{"formula": "amorphous InGaZnO_x (In/Ga/Zn molar ratio 4/1/1)", "case": "In atom (neighbours O at 2.13, 2.14, 2.14, 2.23 and 2.27 Å; nearest metal Ga at 3.02 Å; 2.33 Å from the defect) at an O vacancy (charge +2; the missing O was bonded to 2 In and 1 Ga; nearest metals In at 2.3 Å, Ga at 2.6 Å, In at 2.8 Å, Zn at 3.0 Å and In at 3.8 Å)", "xc": "HSE06 ΔSCF on r²SCAN geometries", "remark": "not checked against measurements; a learned potential made the glass; without the cell's charged background, about 0.2 eV higher per unit of positive charge", "In 3d core-level shift (CLS) from the mean In binding energy in the pristine film [eV]": 0.96}
{"formula": "amorphous indium-gallium oxide (1:2 In:Ga)", "case": "metal atom (of those within 4 Å) whose 1s level changes most at interstitial H (charge +1)", "xc": "LAK ΔSCF on r²SCAN geometries", "remark": "not checked against measurements; a learned potential made the glass; without the cell's charged background, about 0.2 eV higher per unit of positive charge; some sites aren't minima in HSE06; some sites include a lasting rearrangement of the glass", "average In 3d chemical shift at 11 indium sites from the mean indium binding energy in the defect-free film [eV]": 0.11, "In 3d CLS (min. of 11 In sites, site BE minus average In BE in the defect-free film) [eV]": -0.22, "highest indium 3d binding-energy shift among the 11 sites occupied by indium, with that element's mean in the defect-free film taken as zero [eV]": 0.56, "mean shift in In 3d core-electron binding energy (ΔCEBE) across the 3 sites whose first coordination shell is 5 O, measured from the In average in the defect-free film [eV]": 0.24, "mean shift in In 3d core-electron binding energy (ΔCEBE) across the 7 sites whose first coordination shell is 6 O, measured from the In average in the defect-free film [eV]": 0.01}